At the HSE06@PBE level, tetragonal zirconium(IV) oxide (-2% uniaxial strain along [110]) shows a computed minimum direct band gap of 6.123 eV. Measurements on ZrO2 (tetragonal, P42/nmc) find a smallest direct gap of 5.87 eV (film, nanostructure, 5 nm layers in Al2O3 nanolaminate, Al2O3 absorption subtracted, optical transmission and reflection).
At the LDA (VWN) level, beta-diantimony tritelluride (#12) shows a computed E_g of 0.00 eV. When Sb2Te3 (tetradymite, R-3m) is measured, the band gap is 0.3 eV (298 K).